First-principles data

rev-vdW-DF2//r²SCAN+rVV10 run on otherwise H-covered diamond(001)-2×1, reaction CH3* → CH2* + H* (decomposition of an adsorbed fragment; the group's H moves to a surface C atom that is bonded to its site) at the two atoms of one dimer (C-CH3 and bare C), 1.01 nm² surface cell (remark: r2SCAN+rVV10 missed its lab check on barriers) finished: activation barrier = 1.46 eV, reverse barrier = 1.71 eV
r²SCAN+rVV10 run on substoichiometric polar Pca2_1 Hf0.25Zr0.75O2 with uncompensated oxygen vacancies occupying 6.25% of the O sublattice, cell relaxed to zero stress, single Zr24Hf8O60 SQS, all units switched together through Pbcm, oxygen penetrating the cation planes finished: volume per cation site (at the transition state) = 32.27 Å³, calculated band gap (at the transition state) = 1.51 eV